Computed values

## Si, complex formed by substitutional Ga and substitutional Sn, charge 0, spin 1/2, about C3v symmetry, nucleus: Si with 3 Si at 2.34 to 2.36 Å and 1 Ga at 2.36 Å, 3.94 Å from the atom with the most spin, mean of 3 alike
DD-PBE0 on HSE06 geometries results
remark: probably depends on the cell's size; the isotropic part lacks core polarization
isotropic ²⁹Si hyperfine coupling a: 0.80 MHz
axial ²⁹Si hyperfine coupling b (A∥ = a + 2b): -3.01 MHz